DFT results

Crystal, Symmetry, Method, Volume [Å3/atom]
Fe2PtPd, "Pmm2, no. 25", EAM (force field), 13